Q: What does ωB97X-D3(BJ) give for gaseous RuO2Cl2 (name: dichlorodioxoruthenium)?
A: The Hirshfeld charge of the ruthenium atom is 0.78 e, the Hirshfeld net atomic charge on each oxygen is -0.24 e and the Hirshfeld net atomic charge on each chlorine is -0.15 e.

Task: estimate the ωB97X-D3(BJ) result for gaseous RuI2 (name: ruthenium diiodide).
Answer: Hirshfeld charge of the ruthenium atom 0.41 e, Hirshfeld net atomic charge on each iodine -0.20 e, spin population (Hirshfeld) of the ruthenium atom 3.38 and Hirshfeld N$_α$ − N$_β$ for each I atom 0.31

Task: estimate the ωB97X-D3(BJ) result for gaseous RuO2I2 (name: diiododioxoruthenium).
Answer: Hirshfeld charge of the ruthenium atom 0.63 e, Hirshfeld net atomic charge on each oxygen -0.26 e and Hirshfeld net atomic charge on each iodine -0.06 e

Q: What does ωB97X-D3(BJ) give for gaseous RuCpEt⁻ (doublet, anion of: (cyclopentadienyl)(ethyl)ruthenium)?
A: The Hirshfeld charge of the ruthenium atom is 0.10 e, the Hirshfeld (stockholder) charge of coordinated cyclopentadienyl is -0.68 e, the Hirshfeld charge of the ethyl ligand is -0.42 e, the spin population (Hirshfeld) of the ruthenium atom is 0.79, the Hirshfeld spin population on the Cp ligand is 0.12 and the Hirshfeld spin on the Et ligand is 0.09.

Q: What does ωB97X-D3(BJ) give for gaseous RuCp(allyl)⁻ (doublet, anion of: (allyl)(cyclopentadienyl)ruthenium)?
A: The Hirshfeld charge of the ruthenium atom is 0.22 e, the Hirshfeld (stockholder) charge of coordinated cyclopentadienyl is -0.57 e, the Hirshfeld partial charge on the allyl moiety is -0.65 e, the spin population (Hirshfeld) of the ruthenium atom is 0.74, the Hirshfeld spin population on the Cp ligand is 0.13 and the Hirshfeld spin population on the allyl ligand is 0.13.

Task: estimate the ωB97X-D3(BJ) result for gaseous RuHF⁺ (quartet, cation of: fluorohydridoruthenium).
Answer: Hirshfeld charge of the ruthenium atom 1.06 e, Hirshfeld charge of the hydrogen atom 0.05 e, Hirshfeld charge of the fluorine atom -0.11 e, spin population (Hirshfeld) of the ruthenium atom 2.71, spin population (Hirshfeld) of the hydrogen atom -0.03 and spin population (Hirshfeld) of the fluorine atom 0.32

Q: What does ωB97X-D3(BJ) give for gaseous RuBr2 (name: ruthenium dibromide)?
A: The Hirshfeld charge of the ruthenium atom is 0.49 e, the Hirshfeld net atomic charge on each bromine is -0.24 e, the spin population (Hirshfeld) of the ruthenium atom is 3.44 and the Hirshfeld N$_α$ − N$_β$ for each Br atom is 0.28.

Q: What does ωB97X-D3(BJ) give for gaseous RuOBr⁺ (singlet, cation of: bromooxoruthenium) (remark: a ground state's spin is unsure)?
A: The Hirshfeld charge of the ruthenium atom is 0.93 e, the Hirshfeld charge of the oxygen atom is -0.04 e and the Hirshfeld charge of the bromine atom is 0.10 e.